crystal	case	method	remark	result
Se segregated at the Σ5 (310)[001] symmetric tilt grain boundary in fcc Cu	solute at the most compressed Cu site of the GB, 1 atom per 0.81 nm²	r2SCAN	this method missed its lab check	ΔE_seg (bulk Cu substitutional reference, negative = exothermic segregation) -0.77 eV
Ta at the coincidence interface of Cu(111) with Ti-terminated TiN(111)	substituting on the most open Cu site, one solute atom per 0.66 nm², matched at 4:3 surface cells, rotated by 30°, TiN strained by -2.4% and -2.4%	r2SCAN	not checked against measurements; an idealized interface, with no sites tried inside the TiN	ΔE_seg (bulk Cu substitutional reference, negative = exothermic segregation) -0.51 eV
interfacial S in the Cu(111)/N-TaN(0001) coincidence interface (N-terminated TaN, WC structure type)	area per solute 0.66 nm², supercell with 4:3 surface cells, rotation angle 30°, in-plane strains in TaN of -0.6% and -0.6%	PBEsol	not checked against measurements; an idealized interface, with no sites tried inside the TaN	E_seg at the most favorable segregation site, relative to a substitutional site in bulk Cu (negative if bound) -0.15 eV
Bi at the Cu(111)/α-Al2O3(0001) coincidence interface with Al-terminated α-Al2O3	area per solute 0.72 nm², supercell with 13:4 surface cells, rotation angle 13.9°, in-plane strains in Al2O3 of -4.2% and -4.2%	r2SCAN	not checked against measurements; an idealized interface, with no sites tried inside the Al2O3; the cell's two interfaces act on each other across the thin layer	E_seg at the most favorable segregation site, relative to a substitutional site in bulk Cu (negative if bound) -1.48 eV
Ag at the Cu(111)/β-Si3N4(0001) coincidence interface	substitutional at the most loosely packed Cu site, 0.50 nm² per solute, 9:1 supercell matching, rotation 0°, in-plane strain in Si3N4 of -0.3% and -0.3%	r2SCAN	not checked against measurements; an idealized interface, with no sites tried inside the Si3N4	ΔE_seg (bulk Cu substitutional reference, negative = exothermic segregation) -0.29 eV
Mg segregated to the coincidence interface between Cu(111) and Ru(0001)	0.72 nm² of interface per solute atom, supercell with 13:12 surface cells, rotation angle 16.1°, in-plane strains in Ru of -2.7% and -2.7%	r2SCAN	not checked against measurements; an idealized interface, with no sites tried inside the Ru	E_seg at the most favorable segregation site, relative to a substitutional site in bulk Cu (negative if bound) -0.21 eV
Ru at the Cu(111)/3C-SiC(111) coincidence interface with Si-terminated SiC	area per solute 0.72 nm², supercell with 13:9 surface cells, rotation angle 13.9°, in-plane strains in SiC of -1.4% and -1.4%	r2SCAN	not checked against measurements; an idealized interface, with no sites tried inside the SiC	E_seg at the most favorable segregation site, relative to a substitutional site in bulk Cu (negative if bound) -1.02 eV
platinum at the coincidence interface joining Cu(111) to bcc Ta(110)	0.78 nm² of interface per solute atom, supercell with 14:10 surface cells, rotation angle 10.2°, in-plane strains in Ta of 3.1% and -2.7%	r2SCAN	not checked against measurements; an idealized interface, with no sites tried inside the Ta	E_seg at the most favorable segregation site, relative to a substitutional site in bulk Cu (negative if bound) -0.73 eV